Compound & Space group & Method & Remark & Result \\
\hline
YRhCuSi2 & I-4m2 & DFT-r2SCAN & - & ⟨q_Bader⟩(Y) 1.74 e; ⟨q_Bader⟩(Rh) -1.21 e; ⟨q_Bader⟩(Cu) -0.22 e; ⟨q_Bader⟩(Si) -0.16 e \\
ScNbRh₆ & #187 & DFT-r2SCAN & - & interband part of Im ε(ω) at a photon energy of 0.5 eV 66; interband part of Im ε(ω) at a photon energy of 0.75 eV 56; interband part of Im ε(ω) at a photon energy of 1 eV 39; interband part of Im ε(ω) at a photon energy of 1.25 eV 37; interband part of Im ε(ω) at a photon energy of 1.5 eV 33; interband part of Im ε(ω) at a photon energy of 2 eV 34 \\
YbOBr & P4/nmm & r2SCAN+rVV10 & - & second-order elastic constant C11 161 GPa; second-order elastic constant C12 38.1 GPa; second-order elastic constant C13 18.0 GPa; second-order elastic constant C33 31.6 GPa; second-order elastic constant C44 16.4 GPa; second-order elastic constant C66 49.4 GPa \\
C₁₆H₁₆O₇ & #43 & r2SCAN+rVV10 & - & ΔE_hull 285 meV/atom; atomization energy per atom 4.94 eV/atom; calculated density 1.59 g/cm^3 \\
Y₄Co₃Al₁₆ & #123 & DFT-r2SCAN & - & R(450 nm) 53 %; R(550 nm) 54 %; R(633 nm) 53 %; R(650 nm) 52 % \\
Ba₂ScGeO₆ & #225 & DFT-r2SCAN & metallic, and in good metals electrons carry most of the heat & bulk-to-shear modulus ratio 1.90; longitudinal sound velocity 6.53 km/s; transverse sound velocity 3.63 km/s; average speed of sound 4.04 km/s; Debye temp. 510 K; minimum phonon thermal conductivity 1.4 W/(m K) \\
Rb2Mo9S11 & R-3c & DFT-r2SCAN & - & plasma frequency 1.27 eV; root-mean-square Fermi velocity 1.69 ×10⁵ m/s; ρ0λ product 55.3 ×10⁻¹⁶ Ω m²; lowest Drude plasma frequency 1.22 eV; highest plasma frequency ωp in any direction 1.37 eV; product of resistivity and electron mean free path along the most favourable axis 47.6 ×10⁻¹⁶ Ω m² \\
Ho₇Co₆Sn₂₃ & #164 & DFT-r2SCAN & - & electric field gradient Vzz at Co -1.81 ×10²¹ V/m²; EFG asymmetry parameter η at the Co site 0.96; unsigned quadrupole coupling constant (QCC) of Co 18.4 MHz; position of the highest-frequency peak in the cobalt NQR spectrum 3.55 MHz \\
La₃Mg₂Pd₆ & #229 & DFT-r2SCAN & - & rigidity modulus 28.9 GPa; Young's modulus 76.7 GPa; transverse contraction ratio 0.33; calculated density 7.77 g/cm^3; bulk modulus 73.3 GPa; universal anisotropy index (5G_V/GR + KV/KR − 6) 1.4 \\
Na₅MnO₄ & #31 & r2SCAN+U & - & energy separation to the next valence band of the same spin 0.00 eV \\
La₃Pd₈Cu & #160 & DFT-r2SCAN & - & real part ε1 of the complex permittivity for 633 nm light 1.8; dielectric loss factor ε″ at 633 nm wavelength 20 \\
AgPtAuO4 & Imma & DFT-r2SCAN & - & electron occupation of the 4d subshell per silver atom 9.8; centroid of the occupied Ag 4d PDOS (EF = 0) -2.51 eV; electron occupation of the 5d subshell per platinum atom 7.6; centroid of the occupied Pt 5d PDOS (EF = 0) -4.17 eV; electron occupation of the 5d subshell per gold atom 8.9; centroid of the occupied Au 5d PDOS (EF = 0) -4.85 eV \\